Q: What does MACE-MPA-0+D3(BJ) (machine-learned potential) give for Li₃AgH₈N₄ (I4̄) (ε_biax = +1.5% in the (001) plane)?
A: The E_strain is 0.690 meV atom⁻¹ and the direction-averaged in-plane stress σip (positive for tension) is 0.834 GPa.